The (211) surface plane of Ti6PdGe (#200) was studied in r2SCAN meta-GGA (remark: on (211), next to Ti), where its Ea(N2* dissociation, r2SCAN) equals 0.83 eV and its r2SCAN dissociative adsorption energy of N2 (adjacent fragments) equals -6.21 eV.
Within r2SCAN meta-GGA, the (111) surface plane of PrSnGe (#63) (remark: on (111), next to Ge, Pr and Sn) is found to have an Ea(N2* dissociation, r2SCAN) of 2.39 eV, a r2SCAN activation energy for N2 dissociation from the gas phase of 2.05 eV, a r2SCAN dissociative adsorption energy of N2 (adjacent fragments) of 0.46 eV and an energy of the N2 dissociation transition state with the r2SCAN functional of 2.051 eV.
The (10-11) surface plane of Ca2RuZn3 (#166) was studied in r2SCAN meta-GGA (remark: on (10−11), nearest to Ru and Zn), where its Ea(N2* dissociation, r2SCAN) equals 2.02 eV, its r2SCAN activation energy for N2 dissociation from the gas phase equals 0.99 eV and its energy of the N2 dissociation transition state with the r2SCAN functional equals 0.988 eV.
Within r2SCAN meta-GGA, the (131) surface plane of Nb5Ru (#65) (remark: on (131), next to Nb) is found to have an Ea(N2* dissociation, r2SCAN) of 0.69 eV and a r2SCAN dissociative adsorption energy of N2 (adjacent fragments) of -4.00 eV.
The (0001) surface plane of Y2Ge (#189) was studied in r2SCAN meta-GGA (remark: on the Y3Ge side of (0001), next to Y), where its Ea(N2* dissociation, r2SCAN) equals 0.99 eV, its energy of the N2 dissociation transition state with the r2SCAN functional equals -1.862 eV and its r2SCAN dissociative adsorption energy of N2 (adjacent fragments) equals -4.42 eV.
The (112) surface plane of NaCuIn4 (#63) was studied in r2SCAN meta-GGA (remark: on (112), next to Cu, In and Na), where its Ea(N2* dissociation, r2SCAN) equals 3.35 eV, its r2SCAN activation energy for N2 dissociation from the gas phase equals 3.21 eV, its r2SCAN dissociative adsorption energy of N2 (adjacent fragments) equals 2.49 eV and its energy of the N2 dissociation transition state with the r2SCAN functional equals 3.211 eV.
Within r2SCAN meta-GGA, the (101) surface plane of SrPtSn (#62) (remark: on (101), next to Pt, Sn and Sr) is found to have an Ea(N2* dissociation, r2SCAN) of 3.13 eV, a r2SCAN activation energy for N2 dissociation from the gas phase of 2.95 eV, a r2SCAN dissociative adsorption energy of N2 (adjacent fragments) of 2.66 eV and an energy of the N2 dissociation transition state with the r2SCAN functional of 2.947 eV.
Within r2SCAN meta-GGA, the (100) surface plane of La3Ru2Sn3 (#12) (remark: on the LaSn side of (100), next to La and Sn) is found to have an Ea(N2* dissociation, r2SCAN) of 0.67 eV, a r2SCAN activation energy for N2 dissociation from the gas phase of 0.90 eV and a r2SCAN dissociative adsorption energy of N2 (adjacent fragments) of -0.93 eV.
The (111) surface plane of Co7Pt (#225) was studied in r2SCAN meta-GGA (remark: on the Co side of (111), next to Co), where its Ea(N2* dissociation, r2SCAN) equals 1.81 eV, its r2SCAN activation energy for N2 dissociation from the gas phase equals 1.32 eV, its r2SCAN dissociative adsorption energy of N2 (adjacent fragments) equals 0.99 eV and its energy of the N2 dissociation transition state with the r2SCAN functional equals 1.325 eV.
Within r2SCAN meta-GGA, the (0001) surface plane of CaRu6P4 (#187) (remark: on the CaRu3P side of (0001), next to Ru) is found to have an Ea(N2* dissociation, r2SCAN) of 1.22 eV and an energy of the N2 dissociation transition state with the r2SCAN functional of -0.341 eV.
Within r2SCAN meta-GGA, the (111) surface plane of MnIr7 (#225) (remark: on the MnIr3 side of (111), next to Ir and Mn) is found to have an Ea(N2* dissociation, r2SCAN) of 2.45 eV, a r2SCAN activation energy for N2 dissociation from the gas phase of 1.82 eV, a r2SCAN dissociative adsorption energy of N2 (adjacent fragments) of -0.52 eV and an energy of the N2 dissociation transition state with the r2SCAN functional of 1.823 eV.
The (010) surface plane of Th2Ir5B4 (#69) was studied in r2SCAN meta-GGA (remark: on the Th2Ir side of (010), next to Ir and Th), where its Ea(N2* dissociation, r2SCAN) equals 0.95 eV and its r2SCAN dissociative adsorption energy of N2 (adjacent fragments) equals -2.23 eV.
The (0001) surface plane of Ce2Mg2Zn15 (#166) was studied in r2SCAN meta-GGA (remark: on the CeZn3 side of (0001), next to Ce and Zn), where its Ea(N2* dissociation, r2SCAN) equals 0.96 eV, its r2SCAN activation energy for N2 dissociation from the gas phase equals 0.37 eV, its r2SCAN dissociative adsorption energy of N2 (adjacent fragments) equals -0.75 eV and its energy of the N2 dissociation transition state with the r2SCAN functional equals 0.367 eV.
Within r2SCAN meta-GGA, the (100) surface plane of Fe13Ga3 (#38) (remark: on the first side of (100), next to Fe and Ga) is found to have an Ea(N2* dissociation, r2SCAN) of 1.95 eV, a r2SCAN activation energy for N2 dissociation from the gas phase of 1.67 eV, a r2SCAN dissociative adsorption energy of N2 (adjacent fragments) of 1.20 eV and an energy of the N2 dissociation transition state with the r2SCAN functional of 1.669 eV.
Within r2SCAN meta-GGA, the (001) surface of YIn2 (I41/amd) (remark: on (001), next to In and Y) is found to have an Ea(N2* dissociation, r2SCAN) of 1.28 eV, a r2SCAN activation energy for N2 dissociation from the gas phase of 0.81 eV, a r2SCAN dissociative adsorption energy of N2 (adjacent fragments) of -0.53 eV and an energy of the N2 dissociation transition state with the r2SCAN functional of 0.806 eV.
The (001) surface of Ca8Bi5As (I-4) was studied in r2SCAN meta-GGA (remark: on the first side of (001), next to Bi and Ca), where its Ea(N2* dissociation, r2SCAN) equals 1.99 eV, its r2SCAN activation energy for N2 dissociation from the gas phase equals 1.73 eV, its r2SCAN dissociative adsorption energy of N2 (adjacent fragments) equals 0.83 eV and its energy of the N2 dissociation transition state with the r2SCAN functional equals 1.727 eV.